Calculated properties

Formula & Symmetry & Case & Functional & Remark & Isotropic component of the boron-11 hyperfine interaction [MHz] & b(¹¹B) (A∥ = a + 2b) [MHz] \\
\hline
BN & F$\bar{4}$3m, no. 216 & Ni-on-B substitution, charge +1, spin 1, about Cs symmetry, nucleus: B with 4 N at 1.53 to 1.57 Å, 2.61 Å from the atom with the most spin, mean of 2 alike & r2SCAN on HSE06 geometries & in a test radical the isotropic part was over 25% off the all-electron value & -3.21 & 1.33 \\